[GGA-PBEsol] intermetallic TaNi₇ in Fm-3m, cubic, +3% strain along [110], no Poisson relaxation: mean nearest-neighbour distance = 2.510 Å, d_min(Ni–first shell) = 2.510 Å, first-shell Ni bond distance (max.) = 2.585 Å